First-principles data

bixbyite In2O3 (Ia-3), N on O's site, net spin 0 μB at charge +5 and 1 μB at charge +4 by HSE06 (remark: it has rearranged away from the named sites; an unsure charge correction; the same atoms are lower as another defect; such barriers missed their lab check, and real ones can be far lower) -> E_b (Marcus), electron capture, q = +5 0.20 eV